First-principles data

At the DFT (r2SCAN) level, Sr2AuO3 [Immm] shows a magnitude of the Au quadrupole coupling constant of 521 MHz and a frequency of the uppermost Au NQR line of 263 MHz.